With r²SCAN, we obtain for MgTi2Ta in Cmmm a formation enthalpy of 0.08 eV atom⁻¹.

Calculations on PbSeS in Pmn21 with r²SCAN yield a formation enthalpy of -0.36 eV atom⁻¹.

With LDA, we obtain for monoclinic IrPdAl4 in C2/m (remark: doubtful: it includes the strain energy of another functional's geometry) a formation enthalpy of -0.66 eV atom⁻¹.

With LDA, we obtain for TaVCrRu in P4mm (remark: doubtful: it includes the strain energy of another functional's geometry) a formation enthalpy of -0.21 eV atom⁻¹.